DFT results

Cd2In3GaO8 (R-3m) by PBEsol => calculated minimum direct band gap 1.040 eV
rhombohedral zirconium(IV) sulfide (ZrS2) (R-3m) by HISS => calculated minimum direct band gap 2.753 eV
monoclinic SrCa2Al2As4 (C2/m) by HISS => calculated minimum direct band gap 1.563 eV, directional harmonic mean hole mass ⟨1/mh*⟩⁻¹ 0.482 m0
geikielite (magnesium metatitanate), +1% biaxial strain in the (11-20) plane by HISS => calculated minimum direct band gap 6.068 eV [experiment: unstrained MgTiO3 (R-3): band gap = 3.7 eV (298 K)]